Crystal  System  Theory  Remark  net charge on Hf from ground-state IAO population analysis [e]
(100)-oriented orthorhombic HfO2 on amorphous Al2O3  Hf atom (bonded to 7 O at 2.04 to 2.28 Å; 6.4 Å into the orthorhombic HfO2 from the interface) in a stack  HSE06  one small model of the interface  1.56
HfO2 on SiO2 (both amorphous)  Hf atom (bonded to 8 O at 2.07 to 2.54 Å; 1.5 Å into the amorphous HfO2 from the interface) in a stack  HSE06  one small model of the interface  1.62